The (010) face of monoclinic Pt$_2$GeSi$_2$ (P2$_1$/m, no. 11) (7.2 Å thin film) was studied in PET-MAD-S 1.6 (machine-learned potential), where its surface energy equals 1.34 J/m².
The (11-20) surface of MgLaPd4In2 (R-3m) (6.8 Å film) was studied in PET-OMAD-S (machine-learned potential), where its surface energy equals 1.05 J/m².
The (11$\bar{2}$0) face of rhombohedral LaCsTe$_2$ (R$\bar{3}$m, no. 166) (11.7 Å thin film) was studied in r²SCAN, where its surface energy equals 0.44 J/m².
The (100) surface of Ga5P2Sb3 (Imm2) (6.2 Å film) was studied in PET-OMat-S (machine-learned potential), where its surface energy equals 0.51 J/m².
The (100) face of monoclinic Cu$_5$Mg (C2/m, no. 12) (3.9 Å thin film) was studied in r²SCAN, where its surface energy equals 1.79 J/m².
Within HSE, the (110) face of tetragonal RhWTi$_2$ (P4/mmm, no. 123) (8.7 Å thin film) (remark: doubtful: it includes the strain energy of another functional's geometry) is found to have a surface energy of 2.79 J/m².
The (11$\bar{2}$0) face of trigonal GaBiTeO$_6$ (P312, no. 149) (10.4 Å thin film) was studied in GGA-PBEsol, where its surface energy equals 1.08 J/m².
The (110) face of cubic CoRuMnV (F$\bar{4}$3m, no. 216) (4.1 Å thin film) was studied in PET-OMat-S (machine-learned potential), where its surface energy equals 2.17 J/m².
The (010) surface of Mg2Rh3Si (Cmmm) (19.0 Å film) was studied in optB88-vdW (remark: doubtful: it includes the strain energy of another functional's geometry), where its surface energy equals 1.82 J/m².
The (101) face of L10 PtV (6.6 Å thin film) was studied in r2SCAN+D3(BJ)-ATM, where its surface energy equals 2.62 J/m².
Within GGA-PBEsol, the (010) face of monoclinic Sc$_4$CN (C2/m, no. 12) (8.1 Å thin film) is found to have a surface energy of 1.95 J/m².
Within SevenNet-l3i5 (machine-learned potential), the (110) face of tetragonal PtSi (I4/mcm, no. 140) (11.6 Å thin film) is found to have a surface energy of 0.91 J/m².
The (100) surface of Nb6Mo (C2/m) (10.2 Å film) was studied in SOGGA (remark: doubtful: it includes the strain energy of another functional's geometry), where its surface energy equals 2.76 J/m².
The (101) face of tetragonal BiMgBaH (P4/nmm, no. 129) (8.4 Å thin film) was studied in r²SCAN, where its surface energy equals 0.58 J/m².
The (100) face of tetragonal Rh$_2$TaMg (I4/mmm, no. 139) (8.4 Å thin film) was studied in vdW-DF3-opt2 (remark: doubtful: it includes the strain energy of another functional's geometry), where its surface energy equals 2.13 J/m².
Within PET-MAD-S 1.6 (machine-learned potential), the (110) surface of TiTaMoIr (F-43m) (4.4 Å film) is found to have a surface energy of 2.59 J/m².